orthorhombic CsAuMgTe₂ in Cmme, no. 67 / MACE-MPA-0 (machine-learned potential) / formation energy: -0.82 eV atom⁻¹
orthorhombic KBa₂AsO₅ in Immm, no. 71 / DFT-PBEsol / formation energy: -2.07 eV atom⁻¹
monoclinic SnTi₂Se₆ in C2/m, no. 12 / r²SCAN+rVV10 / formation energy: -0.98 eV atom⁻¹
cubic TiCoRhCu in F4̄3m, no. 216 / RPA@PBEsol (remark: doubtful: it includes the strain energy of another functional's geometry) / formation energy: -0.30 eV atom⁻¹
rhombohedral LiAu₂BiCl₆ in R3̄, no. 148 / DFT-r2SCAN / formation energy: -0.88 eV atom⁻¹
tetragonal ZrAuCd₂ in P4/mmm, no. 123 / PET-OMat-S (machine-learned potential) / formation energy: -0.22 eV atom⁻¹
tetragonal MgCu₂B₂ in I4/mmm, no. 139 / DFT-r2SCAN / formation energy: 0.08 eV atom⁻¹
trigonal Cd₂Pb₂SSe₃ in P3m1, no. 156 / DFT (LDA) / formation energy: -0.41 eV atom⁻¹